Simulation summary

rev-vdW-DF2 predicts that MoF3* → MoF2* + F* on Mo(111) has a Mo-F distance in the transition state (breaking bond) of 3.01 Å, a magnitude of the transition state's imaginary frequency (rigid slab) of 54 cm-1, a net Bader charge on the adsorbate in the transition state of -1.42 e and a zero-point correction to the forward barrier of -0.01 eV.